| formula | space group | functional | remark | result |
|---|---|---|---|---|
| MgAg₂GeS₄ | P4̄2m | r²SCAN | without LO-TO splitting | highest phonon wavenumber at q = 0 (without LO–TO splitting) 361 1/cm |
| ordered In₀.₇₅Al₀.₂₅As | P4̄m2 | r2SCAN+D4+SOC | - | computed minimum direct energy gap 0.557 eV |
| Ca₂RuGa₃ intermetallic | R3̄m | r²SCAN | - | E_f -0.47 eV per atom |
| sodium lanthanum ruthenium oxide (NaLa₂RuO₆) | C2/m | SevenNet-l3i5 (machine-learned potential) | not the ground state | VRH shear modulus G 34.05 GPa; Young's modulus (Voigt–Reuss–Hill average) 90.88 GPa; Hill-averaged Poisson ratio 0.335; longitudinal sound velocity vl (polycrystalline) 4.770 km s⁻¹; polycrystalline shear wave velocity 2.379 km s⁻¹; θD from elastic constants 331.8 K |